First-principles data

We ran harmonic transition-state theory on optB88-vdW//rev-vdW-DF2 on the reaction MoH2Cp2* + O* → MoH2(Cp)* + cyclo[CH(O)CHCHCHCH]* on Mo(110) (remark: the same calculation in rev-vdW-DF2 missed its lab check on barriers; a lower minimum lies just before the saddle) and found that its 200 °C forward rate constant per site at unit coverages, log10(k/s⁻¹) is 3.7, its 300 °C forward rate constant per site at unit coverages, log10(k/s⁻¹) is 5.4 and its 400 °C forward rate constant per site at unit coverages, log10(k/s⁻¹) is 6.6.
We ran GGA-PBEsol on monoclinic (P21/c) HfO2 with Sr on 3.12% of the cation sites and compensating vacancies on 1.56% of the O sites (clamped to the polar phase's (001) plane at +2% biaxial strain, in its own lowest orientation, one quasi-random Hf31SrO63 cell) (remark: not checked against measurements) and found that its average low-frequency dielectric constant at constant strain is 18.3, its clamped static ε<sub>⊥</sub> with the long axis and the twofold axis in-plane is 20.7, its ε<sub>∞</sub> (mean) is 4.88, its lowest principal clamped static permittivity ε^S is 15.5, its intermediate principal static dielectric constant at constant strain is 18.6 and its largest eigenvalue of the static dielectric tensor at fixed strain is 20.7.
When antipolar orthorhombic (Pbca) ZrO2 with Lu on 6.25% of the cation sites and compensating vacancies on 1.56% of the O sites (stress-free, one quasi-random Zr30Lu2O63 cell) is calculated with GGA-PBEsol (remark: not checked against measurements), the pseudocubic lattice parameter, shortest axis is 5.033 Å, the b<sub>pc</sub> (a<sub>pc</sub> ≤ b<sub>pc</sub> ≤ c<sub>pc</sub>) is 5.095 Å and the longest pseudocubic lattice parameter is 5.253 Å.
When CH<sub>3</sub>CCH/Ru(10-15) is calculated with optB88-vdW//rev-vdW-DF2 (remark: the same calculation in rev-vdW-DF2 missed its lab check on binding energies), the ΔG of adsorption at 200 °C and a pressure of 10 Pa, harmonic adsorbate model is -1.81 eV, the ΔG of adsorption at 300 °C and a pressure of 10 Pa, harmonic adsorbate model is -1.55 eV and the ΔG of adsorption at 400 °C and a pressure of 10 Pa, harmonic adsorbate model is -1.29 eV.
When the reaction Hf* + 4 Cl* + iPrOH(g) → Hf vacancy + HfCl3(OiPr)(g) + HCl(g) at a top Hf atom (originally bonded to 4 O and 3 Cl) on chlorinated monoclinic HfO2(-111), with 9.2 Cl per nm² (1.31 nm² cell) is calculated with r²SCAN+rVV10 (remark: this method missed its lab check on which materials etch; includes the strain of a crowded layer; may include a rearrangement of the surface), the ΔE<sub>rxn</sub> per atom removed (overall reaction) is 1.51 eV.
We ran HSE06 on r²SCAN+rVV10 geometries on La,W-codoped polar orthorhombic HfO<sub>2</sub> (Pca2₁) with 6.25% La and 3.12% W on the cation sites (0 GPa, one Hf<sub>29</sub>La<sub>2</sub>WO<sub>64</sub> quasirandom supercell, lowest of the unconstrained ferroelectric switching paths found, 32 formula units) (remark: not checked against measurements) and found that its transition-state energy for polarization switching, relative to the initial polar state is 31.7 meV per formula unit.
When one Al atom on free-standing 1L 1H-MoS<sub>2</sub> with a 21.8°-misoriented 5-7 tilt boundary with S-S bonds is calculated with r²SCAN+rVV10 (remark: this method missed its lab check), the depth of the deepest binding site below the free-atom energy (positive if bound) is 4.17 eV, the energy at the most stable site relative to bulk Al is -0.43 eV and the ΔE at the most stable site, relative to an adatom on the defect-free sheet is -2.59 eV.
We ran HSE06-D3(BJ) on r²SCAN+rVV10 geometries on a parallel bilayer of SnS2 in AbC CaB stacking (sites lettered from the bottom, anions in capitals) (remark: not checked against measurements; sensitive to the layer spacing, which this method didn't relax) and found that its relative stacking energy (AbC AbC taken as zero) is 112.62 meV per unit cell.
When GB diffusion of Mn in fcc Cu, Σ9 (221)[1-10] symmetric tilt boundary is calculated with r²SCAN (remark: this method missed its lab check), the E(substitutional Mn) − E(most stable Mn state there) is 0.00 eV, the energy of the Mn_Cu–v_Cu pair above the most favourable Mn configuration there is 0.25 eV and the energy of interstitial or interstitialcy Mn above the most favourable Mn configuration there is 0.89 eV.
We ran r²SCAN on tetragonal SnO<sub>2</sub> (P42/mnm) with 2.08% of the O atoms replaced by Br (1.1×10²¹ cm⁻³) (periodic array of neutral dopants, at the undoped r2SCAN lattice, site symmetry m, no spin-orbit coupling) (remark: not checked against measurements; another form is close in energy, and other methods may prefer it) and found that its Fermi energy above the conduction band edge for jellium doping of the pure host to the same electron density is 1.297 eV.
When w-GaN:Sc with Sc at 50% of cation sites, located in every other (0001) cation plane (unstrained Ga<sub>24</sub>Sc<sub>24</sub>N<sub>48</sub> supercell) is calculated with r²SCAN+rVV10, the mean Z*<sub>⊥</sub>(Sc), perpendicular to c is 3.17 e, the mean Born dynamical charge of Sc along [0001] or [001] (c axis) is 3.24 e, the mean Z*<sub>⊥</sub>(Ga), perpendicular to c is 2.79 e, the mean Born dynamical charge of Ga along [0001] or [001] (c axis) is 2.81 e, the mean Z*<sub>⊥</sub>(N), perpendicular to c is -2.98 e and the mean Born dynamical charge of N along [0001] or [001] (c axis) is -3.02 e.
When the gas-phase reaction Zr(iBu)Cl3 → ZrCl3 + iBu is calculated with r²SCAN-D4//PBE0-D3(BJ) (remark: not checked against measurements), the bond-breaking enthalpy at 298 K is 267.2 kJ mol⁻¹.
When Si replacing N (Si<sub>N</sub>) in c-BN (defects of charge -1 at 1 × 10²⁰ cm⁻³, no scattering by free electrons or holes) is calculated with PBEsol (partly with r²SCAN force constants) + T-matrix and Boltzmann transport (remark: the same calculation in r2SCAN missed its lab check on dopants that give free carriers; the defect's scattering is probably a little low), the κ<sub>L</sub> (300 K, defect IFC perturbation only) is 592 W/m-K.
When a Zn atom (neighbours O at 2.01, 2.03 and 2.07 Å; H at 1.65 Å; nearest metal Zn at 2.63 Å; 1.65 Å from the defect) at an O vacancy holding one H (charge -1; as H on metal; the missing O was bonded to 1 In and 2 Zn; nearest metals Zn at 1.9 Å, Zn at 2.3 Å, Zn at 2.9 Å, In at 2.9 Å and Zn at 3.3 Å) in a-In–Ga–Zn–O with cation ratio In:Ga:Zn = 1:1:2 is calculated with r²SCAN ΔSCF (remark: not checked against measurements; a learned potential made the glass; it may ionize in a larger cell; metals trap two of the electrons, and in HSE06 such forms are almost never as stable as charge +1; includes a lasting rearrangement of the glass; without the cell's charged background, about 0.2 eV higher per unit of positive charge), the ΔE<sub>B</sub>(Zn 2p) with respect to the pristine-film Zn average is 0.49 eV.
We ran B2GP-PLYP-D3(BJ)//ωB97X-D3(BJ) on gaseous IrClBr (name: bromochloroiridium) (remark: not checked against measurements) and found that its vertical IP is 9.69 eV, its vertical electron affinity (VEA) is 3.00 eV, its EA_adiab is 3.11 eV and its VDE of the anion is 3.24 eV.
When Cl on As's site in cubic BAs (space group F-43m) is calculated with HSE, the minimum Cl–B interatomic distance in charge state +2 is 2.20 Å, the Cl off-site displacement, q = +2 is 0.08 Å, the minimum Cl–B interatomic distance in charge state 0 is 1.96 Å and the Cl off-site displacement, q = 0 is 0.35 Å.
When NO/ε-TaN(10-11) (N-terminated surface) is calculated with rev-vdW-DF2 (remark: this method missed its lab check on binding energies), the ΔG of adsorption at 200 °C and a pressure of 10 Pa, harmonic adsorbate model is -3.14 eV, the ΔG of adsorption at 300 °C and a pressure of 10 Pa, harmonic adsorbate model is -2.87 eV and the ΔG of adsorption at 400 °C and a pressure of 10 Pa, harmonic adsorbate model is -2.62 eV.
We ran ωB97M-V//ωB97X-D3(BJ) on gaseous HfF3 (name: hafnium trifluoride) and found that its Hf 6s character of the added electron's orbital in the geometry-optimised anion is 59 %, its Hf 5d character of the added electron's orbital in the geometry-optimised anion is 35 %, its proportion of the added electron's orbital lying outside the occupied shells of the free atoms at the optimized anion geometry is 5 % and its RMS radius of the excess-electron orbital in the relaxed anion is 2.1 Å.
When a C atom (in a molecule with no bond to the surface; bonded to H, 2 C and Ru; C-C 1.43 to 1.52 Å, C-Ru 2.18 Å; one of 4 alike) of intact adsorbed (benzene)(1,3-cyclohexadiene)ruthenium on amorphous SiO<sub>2</sub> bearing 4.1 OH groups per square nanometer (areal coverage of 0.69 per square nanometer) is calculated with HSE06 ΔSCF on r²SCAN+rVV10 geometries (remark: not checked against measurements; one small patch, and a learned potential made the glass; the surface is metastable, as it has a lower form), the core-level C 1s binding-energy shift (relative to C bonded to H, 2 C and Ru in gaseous Ru(C6H6)(chd), 1.43, 1.52 and 2.16 Å from its heavy neighbours) is 0.13 eV.
We ran LDA on wurtzite AlN with Ca on 4.17% of the cation sites and Zr on 4.17% of the cation sites (stress-free, one quasi-random Al44Ca2Zr2N48 cell, single domain) (remark: not checked against measurements) and found that its piezoelectric constant e<sub>33</sub> is 1.89 C/m2, its piezoelectric constant e<sub>31</sub> is -0.69 C/m2, its piezoelectric constant e<sub>15</sub> is -0.37 C/m2 and its e<sub>31</sub>,f is -1.43 C/m2.
We ran r²SCAN on an O atom (bonded to 1 Ga and 2 Zn at 1.87 to 1.98 Å) in amorphous InGaZnO4 of low density (4.75 g/cm³) (defect-free, quenched sample 4) (remark: such values missed their lab check; a learned potential made the glass) and found that its ¹⁷O QCC (C_Q) is 4.45 MHz and its EFG tensor asymmetry is 0.63.
When an unsupported 6-cation-layer ZrO<sub>2</sub> (100) slab cleaved from the antipolar Pbca phase (orientation given for a 10.1 × 5.3 × 5.1 Å bulk cell, each surface carrying 2 adsorbed HF per 27 Å²) is calculated with LDA on r²SCAN+rVV10 geometries (remark: not checked against measurements), the specific surface energy (mean of both faces, relative to the crystal and free HF at 0 K) is -1.02 J/m^2, the E<sub>form</sub> from bulk monoclinic P21/c and free molecular HF at 0 K is -256.5 meV per cation, the energy of the parent bulk crystal relative to the bulk monoclinic (P21/c) phase is 26.4 meV per cation and the total-energy change on adsorption per HF added to the pristine slab (negative if stabilizing) is -2.477 eV.
We ran r²SCAN on an extra Sn atom in amorphous Al2O3 (charge +1, mean over cells' lowest sites) (remark: this method missed its lab check; a learned potential made the glass) and found that its shortest Sn–X distance (X = any atom) is 2.24 Å.
When In–P bond cleavage in In(OH)<sub>2</sub>(H<sub>2</sub>O)-PH<sub>2</sub> (a cluster model of InP) by HBr in aqueous solution (route starting with metal binding of the new group, in 1 M pre-associated etchant with 3 extra explicit solvent waters) is calculated with LC-ωPBE-D3(BJ)/SMD//B3LYP-D4 (remark: this method missed its lab check; a lower path may exist; the metal has fewer neighbors than in many solids, so may react far more easily than its film; the metal may hold too few waters; ωB97M-V's barriers on metals are below measured ones), the ΔG‡ at 25 °C (maximum rise in G from the reactants or any prior minimum) is 122.1 kJ mol⁻¹ and the decadic logarithm of the Eyring–Polanyi rate per bond in s⁻¹ at 25 °C with the pre-formed etchant complex at 1 mol dm⁻³ is -8.6.